Calculated properties

* W$_{3}$Se$_{4}$STe (Cm, No. 8): MS0 (remark: doubtful: it includes the strain energy of another functional's geometry) formation energy from the elements -0.5 eV per atom
* Ra$_{2}$ScPtO$_{6}$ (Fm$\bar{3}$m, No. 225), neutral platinum vacancy (V$_{Pt}$), 40-atom cell, from the pure elements: DFT-LDA (remark: doubtful: it includes the strain energy of another functional's geometry) ΔE$_{f}$ 8.2 eV
* Ti2Ni2AlBi (I-42d): MACE-MPA-0 (machine-learned potential) B$_{0}$ 108 GPa
* Hf2TaNi (P4/mmm), (110) surface, 13.2 Å film: DFT-LDA (remark: doubtful: it includes the strain energy of another functional's geometry) surface energy 2.4 J m-2